Calculated properties

According to DFT (r2SCAN), BeSnN2 (Pna21) has an effective mass of electrons of 0.24 m_0.
At the hybrid DFT (HSE06) level, Ni₇Li₅O₁₂ (C2) shows a calculated E_g of 1.83 eV.